Simulation summary

tetragonal ZrOS (P4/nmm), -1% uniaxial strain along [110]; DFT-PBEsol (remark: doubtful); mean clamped-ion dielectric constant 10.53; static refractive index n(0) averaged over directions 3.245
BiCl3 (#221); DFT-PBEsol (remark: doubtful: the k-mesh, or the interpolation on it, may be too coarse); mean clamped-ion dielectric constant 5.076; static refractive index n(0) averaged over directions 2.253
rock-salt CaS; DFT-PBEsol; mean clamped-ion dielectric constant 5.210; static refractive index n(0) averaged over directions 2.283; birefringence Δn (ne − no) 0.000
rutile MgF2 (P42/mnm), started as Pnnm; DFT-PBE; mean clamped-ion dielectric constant 2.019; static refractive index n(0) averaged over directions 1.421; birefringence Δn (ne − no) 0.014 [measured: electronic permittivity 1.9 (rutile), refractive index 1.378 (rutile), size of the birefringence 0.012 (single crystal, green light, optically positive)]